r2SCAN+rVV10 gives a surface Zr atom (bonded to 5 O, and to I of the adsorbate; 0.8 Å below the adsorbate-free surface's top heavy atom) beside reacted TiI4 (split into I3Ti (on O and Zr) and I (on Zr)) on clean m-ZrO<sub>2</sub>(-111) (coverage 0.75 × 10¹⁴ cm⁻²) (remark: other products may be lower) a d<sub>min</sub>(Zr–O) of 1.92 Å, a maximum Zr–O bond length of 2.32 Å and a substrate–adsorbate bond distance d(Zr–I) of 3.33 Å.